First-principles data

MACE-MPA-0 (machine-learned potential) gives Sc-site Hf in Na1 P2 S6 Sc1 in Fdd2 (1 out of 4) a ΔE_sub of 0.4 eV.
r2SCAN+rVV10 predicts that V substituting for Mo in MoCoGa in F-43m (1 in 8) (remark: doubtful) has a ΔE_sub of -0.2 eV.
LDA gives Nb substituting for Ta in a sheet of Ta2CS2 (1 in 14) (remark: doubtful: it includes the strain energy of another functional's geometry) a ΔE_sub of 0.0 eV.
PET-MAD-S 1.6 (machine-learned potential) gives Cu-site Zn in Cu1 Hf1 Sn1 in P31m (1 out of 9) a ΔE_sub of 0.3 eV.
r2SCAN predicts that Ag-site Cd in Ag1 Ca1 Ga1 Mg1 in F-43m (1 out of 8) has a ΔE_sub of -0.1 eV.
HSE06 gives Au-site Sb in Au1 Hf2 N1 in P63/mmc (1 out of 8) (remark: doubtful: it includes the strain energy of another functional's geometry) a ΔE_sub of -0.1 eV.
PET-OMat-S (machine-learned potential) gives Sr substituting for Y in YAg2Si2 in I4/mmm (1 in 5) a ΔE_sub of 0.6 eV.
optB88-vdW gives Sb-site Se in Ga1 In4 P3 Sb2 in F222 (1 out of 6) (remark: doubtful: it includes the strain energy of another functional's geometry) a ΔE_sub of -0.6 eV.
PBEsol gives In-site Cd in Ga1 In2 P2 Sb1 in I-4m2 (1 out of 10) a ΔE_sub of 0.3 eV.
PBEsol gives As-site Si (site 3 of 5) in As5 Ga2 In4 P1 in Pmm2 (1 out of 10) a ΔE_sub of 1.4 eV.
HSE06 predicts that Co-site Rh in C1 Co2 Mn1 Sc1 in P2/m (1 out of 12) (remark: doubtful: it includes the strain energy of another functional's geometry) has a ΔE_sub of -1.2 eV.
BLYP predicts that Co-site Pd in Co1 Mo1 Ru5 W1 in Amm2 (1 out of 4) (remark: doubtful: it includes the strain energy of another functional's geometry) has a ΔE_sub of 0.0 eV.